Computed values

| Crystal | Space group | Functional | Remark | Electron effective mass [m_e] |
|---|---|---|---|---|
| ZnCdMg2Se4 | #38 | r2SCAN-L | - | 0.17 |
| GaTaO4 | F-43m | GGA-PBEsol | - | 0.79 |
| SrAu2SiS3Se | P1 | TASK | - | 0.33 |
| Na2HPS4 | #1 | r²SCAN | - | 0.94 |
| Al2GaPAs2 | #119 | vdW-DF3-opt1 | doubtful | 0.14 |
| InCdAsS | #160 | HSE | - | 0.08 |
| MgRb2GeTe4 | #121 | HISS | - | 0.40 |
| Nb3CuO8 | #15 | GGA-PBEsol | - | 1.31 |
| Mg4K2Cs2Sb3As | #107 | r²SCAN | - | 0.19 |
| SrAs2Sc2O7 | #155 | TASK | - | 3.81 |
| FrK2F3 | P-3m1 | HSE | - | 0.41 |
| LiZrPdGa | F-43m | mTASK | - | 1.09 |